We ran HSEsol on a sheet of GaTe (two layers, turned 180°, Te over a hollow) and found that its IP is 5.21 eV.
When a sheet of Bi2SeTe2 (two layers, parallel, Te over Se) is calculated with PBE+D3(BJ), the IP is 5.05 eV.
When a freestanding sheet of ordered In$_{0.5}$Ga$_{0.5}$Se$_{0.5}$Te$_{0.5}$ is calculated with PBE+D3(BJ) (remark: doubtful), the IP is 5.87 eV.
We ran PBE+D3(BJ) on a freestanding sheet of NiClBr (bilayer, 180° twist, Cl on top of Cl) (remark: doubtful) and found that its IP is 5.44 eV.
When a freestanding sheet of BiSbSeTe$_{2}$ (bilayer, 0° twist, Te atop Bi) is calculated with PBE+D3(BJ) (remark: doubtful), the IP is 5.46 eV.
When a sheet of Sb2Se2Te (two layers, parallel, Se over Te) is calculated with PBE+D3(BJ) (remark: doubtful), the IP is 4.44 eV.
We ran DFT (LDA) on a freestanding sheet of molybdenum disulfide (untwisted bilayer, S facing a hollow of the other layer) (remark: doubtful) and found that its IP is 5.57 eV.
When a sheet of SnS2 (two layers, turned 180°, S over Sn) is calculated with r2SCAN+D3(BJ), the IP is 7.04 eV.